Experimentally, CdIn2S4 (Fd-3m) has a density of 4.93 g/cm³ (spinel). r²SCAN+rVV10 predicts that cubic cadmium indium sulfide has a density of 4.86 g/cm³, an energy above competing phases of -43 meV/atom and a cohesive energy of 3.52 eV/atom.
GGA-PBE predicts that Mn3FeP4 (space group R3) has a density of 6.26 g/cm³, an energy above competing phases of 153 meV/atom, a cohesive energy of 4.29 eV/atom and a states at Fermi level of 0.81 per eV per atom.
r²SCAN predicts that LiCaAuGe (space group #216) has a density of 7.09 g/cm³, an energy above competing phases of 113 meV/atom, a cohesive energy of 3.29 eV/atom and a states at Fermi level of 0.038 per eV per atom.
r²SCAN+U gives CsCoCrF6 (space group Imma) a density of 4.25 g/cm³ and an energy above competing phases of -24 meV/atom.